crystal  system  method  remark  result
GaF₃(01-12) at its fivefold site  ligand transfer F* + HI → I* + HF, which hands I to a top Ga atom (originally bonded to 5 F), lateral cell area of 2.01 nm²  RPBE//r2SCAN+rVV10  r2SCAN+rVV10 missed its lab check on barriers; a barrierless path may exist; a lower path may exist; the product has a lower form; the saddle may be that of another motion  max_(i<j) (E_j − E_i) along the reaction path, including desorption 0.89 eV
hydroxylated (101) face of α-cristobalite (SiO₂) bearing 4.9 Q³ silanols per nm²  etch step (*O)3SiF + HF(g) + H2O(g) → (*O)2SiF2 + *OH + H2O(g) (HF breaking the Si-O back bond, with H2O as the proton's relay; biaxially strained by -2%), periodic slab with a lateral area of 1.57 nm²  HSE06-D3(BJ)//r2SCAN+rVV10 with a CCSD(T) cluster correction  r2SCAN+rVV10 missed its lab check on barriers; a better way to the gas may need less  ΔE_overall (maximum of later-state minus earlier-state energy, incl. desorption) 1.53 eV
inward diffusion of C at the Si-terminated ZrSi2(021) surface  axes c < a < b, 1.6 C atoms/nm², from its most stable site on the surface to that up to 2.58 Å deep  BEEF-vdW on rescaled rev-vdW-DF2 geometries  not checked against measurements  ZPE-uncorrected overall barrier 1.68 eV
(01-12) face of α-AlF₃ after addition of one AlF₃ formula unit  ligand transfer F* + NbCl5 → Cl* + NbFCl4, which hands Cl to the added Al atom (originally bonded to 5 F), lateral cell area of 1.92 nm²  rev-vdW-DF2//r2SCAN+rVV10  r2SCAN+rVV10 missed its lab check on barriers; a higher saddle may lie on the way; a lower path may exist; a more strongly bound state lies off this path; the barrier may be largely the molecule's release from another site  max_(i<j) (E_j − E_i) along the reaction path, including desorption 1.56 eV